{"compound": "Cs2NiFe(CN)6", "space_group": "Fm-3m", "system": "at 300 K", "method": "r²SCAN", "lattice thermal conductivity [W/(m K)]": 2.2, "isotopically pure lattice thermal conductivity [W/(m K)]": 2.2, "lattice thermal conductivity in 100 nm grains [W/(m K)]": 2.1, "lattice thermal diffusivity [mm²/s]": 1.3, "heat capacity weighted anharmonic linewidth percent of frequency": 2.9}
{"compound": "BeAlSiO4(OH)", "space_group": "P21/c", "system": "at 300 K", "method": "r²SCAN", "lattice thermal conductivity [W/(m K)]": 24, "isotopically pure lattice thermal conductivity [W/(m K)]": 24, "lattice thermal conductivity in 100 nm grains [W/(m K)]": 12, "lattice thermal diffusivity [mm²/s]": 9.1, "heat capacity weighted anharmonic linewidth percent of frequency": 0.76}
{"compound": "Y(SeO4)F", "space_group": "C2/m", "system": "at 300 K", "method": "r²SCAN", "lattice thermal conductivity [W/(m K)]": 3.0, "isotopically pure lattice thermal conductivity [W/(m K)]": 3.0, "lattice thermal conductivity in 100 nm grains [W/(m K)]": 2.5, "lattice thermal diffusivity [mm²/s]": 1.4, "heat capacity weighted anharmonic linewidth percent of frequency": 2.7}
{"compound": "Be2BO3F", "space_group": "R-3c, #167", "system": "at a temperature of 600 K", "method": "r²SCAN", "lattice thermal conductivity (a) [W/(m K)]": 7.5, "lattice thermal conductivity (b) [W/(m K)]": 7.5, "lattice thermal conductivity (c) [W/(m K)]": 5.9}
{"compound": "MgCN2", "space_group": "I-42d", "system": "at 300 K", "method": "r²SCAN", "lattice thermal conductivity [W/(m K)]": 5.8, "lattice thermal conductivity in 100 nm grains [W/(m K)]": 4.5, "lattice thermal diffusivity [mm²/s]": 3.0, "heat capacity weighted anharmonic linewidth percent of frequency": 1.5}
{"compound": "MgPt3S6O24", "space_group": "R3, #146", "system": "at a temperature of 300 K", "method": "r²SCAN", "lattice thermal conductivity [W/(m K)]": 1.3, "isotopically pure lattice thermal conductivity [W/(m K)]": 1.3, "lattice thermal conductivity in 100 nm grains [W/(m K)]": 1.0, "lattice thermal diffusivity [mm²/s]": 0.62, "heat capacity weighted anharmonic linewidth percent of frequency": 2.5}
{"compound": "CoP2O6 (cobalt metaphosphate)", "space_group": "C2/c, #15", "system": "at a temperature of 600 K", "method": "r2SCAN+U", "lattice thermal conductivity (a) [W/(m K)]": 1.3, "lattice thermal conductivity (b) [W/(m K)]": 1.6, "lattice thermal conductivity (c) [W/(m K)]": 1.4}
{"compound": "EuB2O4", "space_group": "Pbcn", "system": "at 300 K", "method": "r²SCAN", "lattice thermal conductivity [W/(m K)]": 5.3, "isotopically pure lattice thermal conductivity [W/(m K)]": 5.6, "lattice thermal conductivity in 100 nm grains [W/(m K)]": 4.5, "lattice thermal diffusivity [mm²/s]": 2.6, "heat capacity weighted anharmonic linewidth percent of frequency": 2.7}
{"compound": "Fe4Cu3GdO12", "space_group": "Im-3, #204", "system": "at a temperature of 600 K", "method": "r2SCAN+U", "lattice thermal conductivity [W/(m K)]": 3.2, "lattice thermal conductivity in 100 nm grains [W/(m K)]": 2.5, "lattice thermal diffusivity [mm²/s]": 0.83, "tunnelling percent of conductivity": 23}
{"compound": "Pt(SO4)2", "space_group": "C2/m", "system": "at 600 K", "method": "r2SCAN+rVV10", "lattice thermal conductivity [W/(m K)]": 3.0, "isotopically pure lattice thermal conductivity [W/(m K)]": 3.0, "lattice thermal conductivity in 100 nm grains [W/(m K)]": 2.7, "lattice thermal diffusivity [mm²/s]": 1.1, "heat capacity weighted anharmonic linewidth percent of frequency": 2.6}
{"compound": "Ce2CN4", "space_group": "P-3m1, #164", "system": "at a temperature of 300 K", "method": "r²SCAN", "lattice thermal conductivity (a) [W/(m K)]": 12, "lattice thermal conductivity (b) [W/(m K)]": 12, "lattice thermal conductivity (c) [W/(m K)]": 4.9}
{"compound": "PbBa2B6O12", "space_group": "R-3c, #167", "system": "at a temperature of 300 K", "method": "r²SCAN", "lattice thermal conductivity [W/(m K)]": 1.4, "isotopically pure lattice thermal conductivity [W/(m K)]": 1.4, "lattice thermal conductivity in 100 nm grains [W/(m K)]": 1.1, "lattice thermal diffusivity [mm²/s]": 0.73, "heat capacity weighted anharmonic linewidth percent of frequency": 3.5}
{"compound": "AgScSe2O8", "space_group": "C2/m, #12", "system": "at a temperature of 300 K", "method": "r²SCAN", "lattice thermal conductivity [W/(m K)]": 1.3, "isotopically pure lattice thermal conductivity [W/(m K)]": 1.3, "lattice thermal conductivity in 100 nm grains [W/(m K)]": 1.3, "lattice thermal diffusivity [mm²/s]": 0.64, "heat capacity weighted anharmonic linewidth percent of frequency": 5.0}
{"compound": "KNaAl2O(AsO4)2", "space_group": "Pnma", "system": "at 300 K", "method": "r²SCAN", "lattice thermal conductivity (c) [W/(m K)]": 0.68}
{"compound": "Ca4LuO(BO3)3", "space_group": "Cm", "system": "at 300 K", "method": "r²SCAN", "lattice thermal conductivity (a) [W/(m K)]": 1.7, "lattice thermal conductivity (c) [W/(m K)]": 2.6}
{"compound": "SnSbO4", "space_group": "Cmmm, #65", "system": "at a temperature of 300 K", "method": "r²SCAN", "lattice thermal conductivity [W/(m K)]": 7.3, "isotopically pure lattice thermal conductivity [W/(m K)]": 7.3, "lattice thermal conductivity in 100 nm grains [W/(m K)]": 5.4, "lattice thermal diffusivity [mm²/s]": 2.9, "heat capacity weighted anharmonic linewidth percent of frequency": 2.7}
{"compound": "insoluble anhydrite (calcium sulfate)", "system": "at a temperature of 300 K", "method": "r²SCAN", "lattice thermal conductivity (a) [W/(m K)]": 5.8, "lattice thermal conductivity (b) [W/(m K)]": 6.7, "lattice thermal conductivity (c) [W/(m K)]": 6.1, "experimental value": "thermal conductivity = 4.8 W/(m K) (anhydrite, approximate value for the rock-forming mineral), thermal conductivity = 4.76 W/(m K) (anhydrite, polycrystal, 298 K, mineral aggregate, average over orientations)"}
{"compound": "RbIn(SeO4)2", "space_group": "R-3", "system": "at 300 K", "method": "r²SCAN", "lattice thermal conductivity [W/(m K)]": 1.3, "isotopically pure lattice thermal conductivity [W/(m K)]": 1.3, "lattice thermal diffusivity [mm²/s]": 0.66, "heat capacity weighted anharmonic linewidth percent of frequency": 4.0}
{"compound": "Y2Sr3Ge3O12 garnet", "system": "at a temperature of 300 K", "method": "r²SCAN", "lattice thermal conductivity [W/(m K)]": 4.3, "isotopically pure lattice thermal conductivity [W/(m K)]": 4.3, "lattice thermal conductivity in 100 nm grains [W/(m K)]": 2.9, "lattice thermal diffusivity [mm²/s]": 1.9, "isochoric heat capacity [MJ/(m³ K)]": 2.28, "heat capacity weighted anharmonic linewidth percent of frequency": 1.5}
{"compound": "Tl3BO3 (thallium(I) orthoborate)", "space_group": "P63/m, #176", "system": "at a temperature of 300 K", "method": "r²SCAN", "lattice thermal conductivity [W/(m K)]": 0.95, "isotopically pure lattice thermal conductivity [W/(m K)]": 0.96, "lattice thermal conductivity in 100 nm grains [W/(m K)]": 0.83, "lattice thermal diffusivity [mm²/s]": 0.59, "heat capacity weighted anharmonic linewidth percent of frequency": 5.7}
{"compound": "Ba3Ta6Si4O26", "space_group": "P-62m", "system": "at 600 K", "method": "r²SCAN", "lattice thermal conductivity [W/(m K)]": 1.8, "isotopically pure lattice thermal conductivity [W/(m K)]": 1.9, "lattice thermal conductivity in 100 nm grains [W/(m K)]": 1.7, "lattice thermal diffusivity [mm²/s]": 0.69, "heat capacity weighted anharmonic linewidth percent of frequency": 6.0, "cubic forces at classical thermal displacements percent of harmonic": 19}
{"compound": "La2CN3Cl", "space_group": "Cmmm, #65", "system": "at a temperature of 600 K", "method": "r²SCAN", "lattice thermal conductivity (a) [W/(m K)]": 1.5, "lattice thermal conductivity (b) [W/(m K)]": 1.8, "lattice thermal conductivity (c) [W/(m K)]": 3.3}
{"compound": "BaZn(CN2)2", "space_group": "Pbca", "system": "at 300 K", "method": "r²SCAN", "lattice thermal conductivity [W/(m K)]": 1.9, "isotopically pure lattice thermal conductivity [W/(m K)]": 1.9, "lattice thermal conductivity in 100 nm grains [W/(m K)]": 1.4, "lattice thermal diffusivity [mm²/s]": 1.0, "heat capacity weighted anharmonic linewidth percent of frequency": 2.9}
{"compound": "BaCaP4O12", "space_group": "P21/c", "system": "at 300 K", "method": "r²SCAN", "lattice thermal conductivity [W/(m K)]": 1.1, "isotopically pure lattice thermal conductivity [W/(m K)]": 1.1, "lattice thermal conductivity in 100 nm grains [W/(m K)]": 1.0, "lattice thermal diffusivity [mm²/s]": 0.59, "heat capacity weighted anharmonic linewidth percent of frequency": 2.4}
{"compound": "KAgCO3 (potassium silver carbonate)", "space_group": "Ibca, #73", "system": "at a temperature of 300 K", "method": "r²SCAN", "lattice thermal conductivity (a) [W/(m K)]": 1.6}
{"compound": "Be2RbF5", "space_group": "C2, #5", "system": "at a temperature of 300 K", "method": "r²SCAN", "lattice thermal conductivity (a) [W/(m K)]": 2.4, "lattice thermal conductivity (b) [W/(m K)]": 2.3, "lattice thermal conductivity (c) [W/(m K)]": 0.89}
{"compound": "quadruple perovskite CaCu3Mn4O12", "space_group": "Im-3", "system": "at 300 K", "method": "r2SCAN+U", "lattice thermal conductivity [W/(m K)]": 17, "lattice thermal conductivity in 100 nm grains [W/(m K)]": 9.3, "lattice thermal diffusivity [mm²/s]": 5.1, "tunnelling percent of conductivity": 4}
{"compound": "PbBAsO5", "space_group": "P31, #144", "system": "at a temperature of 300 K", "method": "r²SCAN", "lattice thermal conductivity (a) [W/(m K)]": 0.74, "lattice thermal conductivity (b) [W/(m K)]": 0.74, "lattice thermal conductivity (c) [W/(m K)]": 2.5}
{"compound": "Zr(SeO3)2", "space_group": "P21/c", "system": "at 300 K", "method": "r²SCAN", "lattice thermal conductivity [W/(m K)]": 1.4, "isotopically pure lattice thermal conductivity [W/(m K)]": 1.4, "lattice thermal conductivity in 100 nm grains [W/(m K)]": 1.3, "lattice thermal diffusivity [mm²/s]": 0.73, "heat capacity weighted anharmonic linewidth percent of frequency": 3.8}
{"compound": "Tb2Cu(SO4)2(OH)4", "space_group": "P21/c", "system": "at 300 K", "method": "r²SCAN", "lattice thermal conductivity [W/(m K)]": 2.5, "isotopically pure lattice thermal conductivity [W/(m K)]": 2.5, "heat capacity weighted anharmonic linewidth percent of frequency": 2.1}
{"compound": "CuV2O6", "space_group": "C2/c", "system": "at 300 K", "method": "r²SCAN", "lattice thermal conductivity (a) [W/(m K)]": 3.1, "lattice thermal conductivity (b) [W/(m K)]": 3.0, "lattice thermal conductivity (c) [W/(m K)]": 3.8}
{"compound": "Na2BO3H", "space_group": "Pnma, #62", "system": "at a temperature of 300 K", "method": "r²SCAN", "lattice thermal conductivity (a) [W/(m K)]": 3.0, "lattice thermal conductivity (b) [W/(m K)]": 3.6, "lattice thermal conductivity (c) [W/(m K)]": 1.5}